Li(CF4)3(PF6) [P-1, triclinic] / r2SCAN+rVV10 / crystal lattice energy 155.9 kJ/mol